Calculated properties

Calculations on an O atom (bonded to 1 In and 3 Zn; 3.06 Å from the defect) at interstitial H (charge -1; as H on metal; nearest metals In at 1.9 Å, In at 1.9 Å, Zn at 2.9 Å, Ga at 3.1 Å and Zn at 3.7 Å) in InGaZnO4 (amorphous, quench rate = 270 K/ps) with HSE06 on r2SCAN geometries (remark: such values missed their lab check; a learned potential made the glass; usually not the lowest form at this charge; the sign means little, as η is near 1) yield a ¹⁷O quadrupole coupling C_Q (eQV_zz/h) of -3.45 MHz.